| Compound | Symmetry | System | Method | Remark | Result |
|---|---|---|---|---|---|
| (2×1)-reconstructed Si(100) surface with each dimer atom capped by a single H | - | band of the rock of CH3 bonded to C (mixed with the rock of CH2 bonded to C and N; the highest in wavenumber of 4 such; one mode per cell) at the reacting site after the step Si-H* + Hf(NEtMe)4 → Si-Hf(NEtMe)3* + HNEtMe, cell area 1.2 nm² | rev-vdW-DF2 | the product may have lower forms | ν̃_harm 1190 1/cm |
| SiO₂(101) (α-cristobalite, 4.9 single silanols/nm²) | - | band of the bend of OH bonded to Hf and Si (mixed with the bend of OH bonded to Si; motion of the slab's own bonds; 2 modes per cell) at the reacting site after the step Hf-O-H* + SiH3(NiPr2) → Hf-O-SiH3* + HNiPr2 (earlier: HfCl4 binds at O-H and loses Cl as HCl, then H2O replaces the grafted group's Cl with OH, releasing HCl (three times)), cell area 1.6 nm² | r2SCAN+rVV10 | such values missed their lab check in r2SCAN+rVV10; the product may have lower forms | intensity-weighted band center in the harmonic approximation 1006 1/cm |
| hydroxyl-terminated monoclinic HfO₂(1̄11) with 2.3 terminal and 2.3 bridged OH per nm² | - | band of the bend of OH bonded to two Hf (the 3rd highest in wavenumber of 4 such; one mode per cell) at the reacting site after the step O-H* + SiMe3(NMe2) → O-SiMe3* + HNMe2, cell area 1.3 nm² | GGA-PBEsol | such values missed their lab check in r2SCAN+rVV10; the product may have lower forms | ν̃_harm 790 1/cm |
| amorphous Si3N4 with 4.3 F and 4.3 NH per nm² | - | band of the N-H stretch of weakly hydrogen-bonded NH bonded to two Si (one mode per cell), cell area 1.2 nm² | rev-vdW-DF2 | such values missed their lab check in r2SCAN+rVV10; one small patch, and a learned potential made the glass | ν̃_harm 3435 1/cm |
| hydroxylated (0001) surface of α-Al₂O₃ at a bridging OH coverage of 15.3 nm⁻² | - | band of the antisymmetric C-H stretch of CH3 bonded to Si (6 modes per cell) at the reacting site after the step O-H* + SiMe3Cl → O-SiMe3* + HCl, cell area 1.4 nm² | rev-vdW-DF2 | such values missed their lab check in r2SCAN+rVV10; the product may have lower forms | intensity-weighted band center in the harmonic approximation 2999 1/cm |
| HfZrO4 | Pc | Sc on Hf's site next to interstitial H, polar orthorhombic phase, Hf and Zr in alternate (001) planes, charge -2, C1 symmetry, local vibrational mode: the 3rd highest of 3 | HSE06 at r2SCAN's lattice | - | ν_harm 1100 1/cm |
| diamond-cubic Ge | Fd3̄m, #227 | O interstitial complexed with the H interstitial, at the measured lattice, charge +1, C2 symmetry, local vibrational mode: the highest of 5, mainly a stretch of O-H | GGA-PBEsol | - | harmonic vibrational frequency (64-site supercell, single k-point) 3271 1/cm |
| gaseous TeI2 | - | name: tellurium diiodide | ωB97X-D3(BJ) | - | mode 1 harmonic frequency (3 modes sorted low to high) 66 1/cm; mode 2 harmonic frequency (3 modes sorted low to high) 232 1/cm; mode 3 harmonic frequency (3 modes sorted low to high) 235 1/cm |